First-principles data

Q: What does DFT-r2SCAN give for Rh$_6$Cu$_3$LiO$_{12}$ (P$\bar{3}$1m) (remark: the magnetic order is undecided)?
A: The net magnetic moment μ is 0.1 μ_B/atom.

Q: What does r²SCAN+U give for Cs9K3Fe2W4O24 (P-3m1)?
A: The net magnetic moment μ is 0.0 μ_B/atom.

Task: estimate the DFT-HSE06 result for Cd$_2$HgSrGeS$_6$ (Cc).
Answer: net magnetic moment μ 0.0 μ_B/atom

Task: estimate the DFT-r2SCAN result for Sc4SnO (C2/c).
Answer: net magnetic moment μ 0.0 μ_B/atom

Q: What does DFT-r2SCAN give for Nb$_3$BiK$_{12}$O$_{16}$ (R3m)?
A: The net magnetic moment μ is 0.0 μ_B/atom.

Q: What does r²SCAN+rVV10 give for SnCsTe$_2$ (P$\bar{1}$)?
A: The net magnetic moment μ is 0.0 μ_B/atom.

Q: What does r²SCAN+U+rVV10 give for Mo$_2$O$_5$F$_2$ (P1)?
A: The net magnetic moment μ is 0.0 μ_B/atom.

Task: estimate the DFT-r2SCAN result for Al$_2$ThLa$_8$SrN$_5$ (P4/mmm) (remark: the magnetic order is undecided).
Answer: net magnetic moment μ 0.0 μ_B/atom

Q: What does DFT-PBEsol give for Cu9Al (Pbcm)?
A: The net magnetic moment μ is 0.0 μ_B/atom.

Q: What does r²SCAN+rVV10 give for AlZnRbF$_6$ (Imma)?
A: The net magnetic moment μ is 0.0 μ_B/atom.

Q: What does r²SCAN+rVV10 give for Be$_4$MgSe$_2$S$_3$ (Imm2)?
A: The net magnetic moment μ is 0.0 μ_B/atom.

Task: estimate the r²SCAN+rVV10 result for InAlSe3 (P61).
Answer: net magnetic moment μ 0.0 μ_B/atom

Task: estimate the DFT-r2SCAN result for Al$_2$Co$_4$CAs (P4mm) (remark: the magnetic order is undecided).
Answer: net magnetic moment μ 0.2 μ_B/atom

Q: What does DFT-r2SCAN give for Ru$_8$HfSi$_7$ (R$\bar{3}$m)?
A: The net magnetic moment μ is 0.0 μ_B/atom.

Task: estimate the r²SCAN+rVV10 result for Pa$_3$TlO$_8$ (P6$_3$/mmc).
Answer: net magnetic moment μ 0.0 μ_B/atom

Q: What does r²SCAN+U give for Ca$_8$Mo$_7$O$_{31}$B (P1) (remark: the magnetic order is undecided)?
A: The net magnetic moment μ is 0.0 μ_B/atom.

Task: estimate the DFT-r2SCAN result for CrTi$_2$Si$_6$ (C222).
Answer: net magnetic moment μ 0.0 μ_B/atom

Task: estimate the r²SCAN+D4 result for HfGeTe4 (Cmc21).
Answer: net magnetic moment μ 0.0 μ_B/atom

Q: What does r²SCAN+rVV10 give for Sn$_5$O$_8$ (Pca2$_1$)?
A: The net magnetic moment μ is 0.0 μ_B/atom.

Q: What does DFT-HSE06 give for AgCa$_2$AsSe (P6$_3$/mmc)?
A: The net magnetic moment μ is 0.0 μ_B/atom.

Q: What does DFT-r2SCAN give for Pd$_2$RuCo$_3$ (P4/mmm)?
A: The net magnetic moment μ is 1.2 μ_B/atom.

Task: estimate the DFT-r2SCAN result for Ag$_2$Ru$_7$Zr$_4$Hf$_2$ (I4/mmm).
Answer: net magnetic moment μ 0.0 μ_B/atom

Task: estimate the DFT-r2SCAN result for Zn$_8$Mg$_{63}$GeN$_{48}$ (P3).
Answer: net magnetic moment μ 0.0 μ_B/atom

Q: What does DFT-r2SCAN give for Sr8Al12AsO24I (P-43m)?
A: The net magnetic moment μ is 0.0 μ_B/atom.